DFT results

rock-salt LiBr [#225] was studied in HSEsol, where its TO phonon at Γ equals 172 cm⁻¹. Measurements on it find a zone-centre TO phonon of 170.9 cm⁻¹ (300 K).

Within rev-vdW-DF2, B1 MnO (remark: the mean of the levels into which its lower symmetry splits it) is found to have a TO phonon at Γ of 156 cm⁻¹. As measured, MnO (Fm-3m) has a zone-centre TO phonon of 268 cm⁻¹ (298 K, infrared absorption).

rock-salt KBr [#225] was studied in LDA, where its TO phonon at Γ equals 130 cm⁻¹. Experimentally, it has a zone-centre TO phonon of 120 cm⁻¹ (NaCl structure, 90 K, inelastic neutron scattering).

CaO was studied in optB88-vdW, where its TO phonon at Γ equals 279 cm⁻¹. Measurements on it find a zone-centre TO phonon of 286 cm⁻¹ (cubic, infrared reflectance).

Within r2SCAN+rVV10, monoclinic Ga2S3 (remark: the highest polar mode's) is found to have a TO phonon at Γ of 406 cm⁻¹. Measurements on Ga2S3 (γ, F-43m) find a zone-centre TO phonon of 9.45 THz (298 K, infrared reflectivity).

NaCl was studied in r2SCAN0, where its TO phonon at Γ equals 173 cm⁻¹. Experimentally, it has a zone-centre TO phonon of 166.5 cm⁻¹ (NaCl type, infrared absorption).

K2NiF4-type Sr2TiO4 was studied in revPBE+D3 (remark: the highest polar mode's), where its TO phonon at Γ equals 543 cm⁻¹.

strontiofluorite (SrF2) was studied in rev-vdW-DF2, where its TO phonon at Γ equals 214 cm⁻¹. Measurements on it find a zone-centre TO phonon of 224 cm⁻¹ (fluorite, 100 K).